DFT results

Within rev-vdW-DF2, Nb5B2As (#69) is found to have a N(E) within ~0.4 eV of EF of 0.322 states/eV per atom. CuCs5Sb2 (#166) was studied in r²SCAN, where its average electron effective mass equals 0.23 m₀. The (010) surface of InGaPSb (Cm) (8.5 Å film) was studied in HSE, where its theoretical electronic band gap equals 1.62 eV. Within r²SCAN, Sn2CdZnPb4Te8 (#139) (remark: doubtful: the cell and its end members may not have kept one structure) is found to have a mixing enthalpy with respect to P4/mmm Pb2CdSnTe4 and P4/mmm Pb2ZnSnTe4 of -3.853 meV per atom. Fe2Cs2I5Br (#8) was studied in SevenNet-l3i5 (machine-learned potential), where its maximum phonon frequency at Γ (simulation cell) equals 241.8 cm^-1. RuPdSrGe2 (#119) was studied in r²SCAN, where its V/N equals 19.4 Å³/atom. RuCs2F2Br4 (#139) was studied in HSE, where its ΔEf equals -1.66 eV atom⁻¹. Ni substituting for Si (site 5 of 5) in SiC (P3m1) (1 in 35) was studied in HSE (remark: doubtful), where its theoretical largest energy gap near the Fermi level equals 1.137 eV. Experiment gives undoped SiC (6H, P63mc) a band gap of 3.05 eV (approximate). Va_Ta (q = 0) (site 1 of 2) in Nb2Ta2Ti3N7 (#8) (42 atoms/cell) was studied in HSE03, where its N(E) within ~0.4 eV of EF equals 0.331 states/eV per atom. Within PET-MAD-S 1.6 (machine-learned potential), the (11-20) Ge3SeTe2 surface (#156) (6.1 Å thin film) is found to have a surface formation energy of 0.42 J/m². Within PBEsol+D3(BJ), the (100) AgSrGe3 surface (#107) (9.1 Å thin film) is found to have a vacuum work function of 3.75 eV. Va_O (q = 0) in LaTiO3 (lanthanum titanium trioxide) (#167) (30 atoms/cell) was studied in HSE, where its N(E) within ~0.4 eV of EF equals 0.335 states/eV per atom. Within GAM, a neutral Rb-on-K antisite in tetragonal MgKRbH4 (I4mm) (63 atoms per supercell, pure elements as reference) is found to have a ΔEf of 0.08 eV. Within r²SCAN, the (110) HgTlLiTe2 surface (#12) (8.6 Å thin film) is found to have a theoretical lowest direct bandgap of 1.473 eV. Zn substituting for In (site 3 of 3) in In7GaAs8 (I-4m2) (1 in 14) was studied in SevenNet-l3i5 (machine-learned potential), where its ΔE_sub equals -0.16 eV. A sheet of In3GaSe3S was studied in HSE, where its E_vac − E_VBM equals 6.52 eV. Within HISS, Zn2V3O8 (C2/m) is found to have a theoretical E_gap (HOMO-LUMO) of 2.934 eV and a largest local spin magnetic moment μ_spin of 0.869 Bohr magnetons. Within r²SCAN+SOC, Ir3ZrMg2 (#65) is found to have a V/N of 15.7 Å³/atom. Within GGA-PBEsol, S_N in U2N2Te (#139) (on 1 of 10 sublattice sites) (remark: doubtful) is found to have a ΔE_sub of 2.40 eV. Within r²SCAN, Cd_In (next to 2 As and 2 P) in Ga4In2P3As3 (#1) (on 1 of 4 sublattice sites) is found to have an a-axis lattice constant of 3.933 Å, a length of lattice vector b of 6.678 Å, a lattice parameter c of 10.75 Å, a ⟨d⟩ from the doped site to its 4 NNs of 2.551 Å and a volumetric strain based on volume per atom of -0.614 %. W_Ti in α-Cr2Ti (on 1 of 8 sublattice sites) was studied in PBEsol+SOC, where its N(E) within ~0.4 eV of EF equals 0.665 states/eV per atom. The (111) surface of Rb2ZrBr6 (Fm-3m) (18.4 Å film) was studied in HISS, where its conduction band minimum below the vacuum level equals 3.07 eV. ThCr2Si2-type BaRh2As2 (I4/mmm) was studied in PET-MAD-S 1.6 (machine-learned potential), where its V/N equals 21.5 Å³/atom. Nb_Mn (q = 0) (next to 8 Ti) in Mn3NbTi2 (#123) (24-site supercell, all Δμ = 0 relative to the elemental phases) was studied in r²SCAN, where its ΔEf equals 1.12 eV. Within r²SCAN, P substituting for Si (next to 1 C) in GeSi6C (Amm2) (1 in 24) is found to have a ΔE_sub of 0.27 eV. A slab model of the (001) surface of Ga6Ir4Y (thickness: approx. 9 Å, indexing: ordered cell) was studied in DFT-LDA, where its N(E) within ~0.2 eV of EF equals 0.530 states/eV per atom. Within GGA-PBEsol, AlRuVTa (#216) is found to have a N(E) within ~0.2 eV of EF of 0.373 states/eV per atom, a Fermi velocity averaged over the Fermi surface of 2.426 10⁵ m/s, an electron spin polarization in an energy window around EF of -0.31 % and a largest local spin magnetic moment μ_spin of 2.001 Bohr magnetons. Va_Rh (q = 0) in Al2GaCuRh2Hf3 (#8) (27 atoms/cell) was studied in HSE, where its N(E) within ~0.4 eV of EF equals 0.236 states/eV per atom. Within DFT-LDA, Cr_Si in Cu2MgSiS4 (#31) (on 1 of 4 sublattice sites) (remark: doubtful: it includes the strain energy of another functional's geometry) is found to have a ΔE_sub of 1.27 eV. Mg substituting for Mn in MnIr4Ga3 (I4/mmm) (1 in 4) was studied in r²SCAN, where its N(E) within ~0.4 eV of EF equals 0.211 states/eV per atom, its electron spin polarization in an energy window around EF equals 43.32 %, its net spin magnetic moment per cell equals 13.43 Bohr magnetons and its largest local spin magnetic moment μ_spin equals 3.943 Bohr magnetons. Within r²SCAN+rVV10, Va_Co (q = 0) (next to 6 Co and 6 Ni) in Ni2Co7 (#162) (27 atoms/cell) is found to have a N(E) within ~0.4 eV of EF of 0.978 states/eV per atom, an electron spin polarization in an energy window around EF of -69.14 %, a net spin magnetic moment per cell of 40.96 Bohr magnetons and a largest local spin magnetic moment μ_spin of 1.993 Bohr magnetons. In4SiGeO2 (#5) was studied in r²SCAN (remark: doubtful: the average over energy may be far from the value at the Fermi level itself, and can even change the other way), where its N(E) within ~0.4 eV of EF equals 0.124 states/eV per atom.